{"compound": "2H-Si₀.₅Ge₀.₅", "method": "revPBE", "remark": "doubtful: it includes the strain energy of another functional's geometry", "structural energy difference relative to the I4̄m2 form [meV per atom]": -326.2}
{"compound": "PbSi", "space_group": "Fm3̄m", "method": "RPBE", "remark": "doubtful: it includes the strain energy of another functional's geometry", "structural energy difference relative to the I4̄m2 form [meV per atom]": -19.29}
{"compound": "stishovite (O₂Si)", "space_group": "P4₂/mnm", "method": "PBEsol", "remark": "doubtful", "structural energy difference relative to the I4̄m2 form [meV per atom]": 35.40}
{"compound": "zinc blende Sn₀.₅Ge₀.₅", "method": "PBE", "structural energy difference relative to the I4̄m2 form [meV per atom]": -138.0}
{"compound": "SiGa", "space_group": "Pm-3m", "method": "PET-OMAD-S (machine-learned potential)", "structural energy difference relative to the I4̄m2 form [meV per atom]": 123.0}
{"compound": "InSi", "space_group": "F4̄3m", "method": "PW91", "remark": "doubtful: it includes the strain energy of another functional's geometry", "structural energy difference relative to the I4̄m2 form [meV per atom]": 44.24}